1. C14 Laves phase CsNa₂ in P6₃/mmc: DFT-r2SCAN absorption cross section per unit volume of a small sphere in water from 400 to 700 nm 103 μm²/μm³, absorption cross section per unit volume of a small sphere in water from 700 to 1350 nm 12 μm²/μm³
2. CaPtCuSi₂ in I4̄m2: DFT-r2SCAN absorption cross section per unit volume of a small sphere in water from 400 to 700 nm 26 μm²/μm³, absorption cross section per unit volume of a small sphere in water from 700 to 1350 nm 6.2 μm²/μm³
3. Sc₂HgTl in Fm3̄m: DFT-r2SCAN absorption cross section per unit volume of a small sphere in water from 400 to 700 nm 16 μm²/μm³, absorption cross section per unit volume of a small sphere in water from 700 to 1350 nm 6.2 μm²/μm³
4. Zr₄SnGeC₂ in P6̄m2: DFT-r2SCAN absorption cross section per unit volume of a small sphere in water from 400 to 700 nm 14 μm²/μm³, absorption cross section per unit volume of a small sphere in water from 700 to 1350 nm 6.4 μm²/μm³
5. Sr4CuAgN2 in Amm2: DFT-r2SCAN absorption cross section per unit volume of a small sphere in water from 400 to 700 nm 28 μm²/μm³, absorption cross section per unit volume of a small sphere in water from 700 to 1350 nm 4.5 μm²/μm³
6. Ti₂Au₆Al in P4₂/mnm: DFT-r2SCAN absorption cross section per unit volume of a small sphere in water from 400 to 700 nm 12 μm²/μm³, absorption cross section per unit volume of a small sphere in water from 700 to 1350 nm 6.3 μm²/μm³
7. Pt₅AlSn in P4/mmm: DFT-r2SCAN absorption cross section per unit volume of a small sphere in water from 400 to 700 nm 11 μm²/μm³, absorption cross section per unit volume of a small sphere in water from 700 to 1350 nm 2.9 μm²/μm³
8. CaLa₂RuC₄ in C2/m: DFT-r2SCAN absorption cross section per unit volume of a small sphere in water from 400 to 700 nm 21 μm²/μm³, absorption cross section per unit volume of a small sphere in water from 700 to 1350 nm 7.0 μm²/μm³
9. O3-NaTiS2 in R-3m: DFT-r2SCAN absorption cross section per unit volume of a small sphere in water from 400 to 700 nm 3.9 μm²/μm³, absorption cross section per unit volume of a small sphere in water from 700 to 1350 nm 12 μm²/μm³
10. YCu2B2C in I4/mmm: DFT-r2SCAN absorption cross section per unit volume of a small sphere in water from 400 to 700 nm 19 μm²/μm³, absorption cross section per unit volume of a small sphere in water from 700 to 1350 nm 10 μm²/μm³
11. In2Ga2Sn in C2/m: DFT-r2SCAN absorption cross section per unit volume of a small sphere in water from 400 to 700 nm 4.5 μm²/μm³, absorption cross section per unit volume of a small sphere in water from 700 to 1350 nm 1.2 μm²/μm³
12. NbCrB₄ in P6/mmm: DFT-r2SCAN absorption cross section per unit volume of a small sphere in water from 400 to 700 nm 14 μm²/μm³, absorption cross section per unit volume of a small sphere in water from 700 to 1350 nm 3.9 μm²/μm³